Simulation summary

At the detailed balance with unit sticking on r2SCAN+rVV10//rev-vdW-DF2 level, CH2CCH2 adsorbed on Al/Ir-terminated IrAl(110) (remark: the same calculation in rev-vdW-DF2 missed its lab check on binding energies) shows a log10(k_des/s⁻¹) at 200 °C of -2.8, a log10(k_des/s⁻¹) at 300 °C of 0.7 and a log10(k_des/s⁻¹) at 400 °C of 3.2.
According to r²SCAN, bcc Mo(111) under a thin melt-quenched SiO2 layer (layer of 39 atoms per nm², mean of 2 samples, 155 Å² surface cell) (remark: a learned potential made the layer) has a mean length of the Mo–O bonds joining the added atoms to the substrate of 2.17 angstrom and a mean length of the Mo–Si bonds joining the added atoms to the substrate of 2.74 angstrom.
At the DD-PBE0 on HSE06 geometries level, O on N's site next to a vacancy of Ga in wurtzite GaN (space group P63mc) (charge +1, spin 3/2, about Cs symmetry, nucleus: Ga with 4 N at 1.93 to 1.95 Å, 1.93 Å from the atom with the most spin) (remark: a state with opposed spins is lower; the ground state is unsure; the isotropic part lacks core polarization) shows a gallium-69 contact hyperfine constant of -32.2 MHz and a ⁶⁹Ga anisotropic hyperfine parameter b (A∥ = a + 2b) of 0.28 MHz.
At the r2SCAN on r2SCAN+rVV10 geometries level, a surface W atom (bonded to H and 10 W, and to 2 C of the adsorbate; 0.1 Å above the adsorbate-free surface's top heavy atom) beside reacted GaEt3 (split into C4H10Ga (on W) and C2H5 (on W)) on bare W(110) slab (coverage 0.88 × 10¹⁴ cm⁻²) (remark: other products may be lower) shows a ground-state QTAIM charge of W of 0.21 e and a net Bader charge of the core-ionized tungsten atom, core-hole charge included of -0.36 e.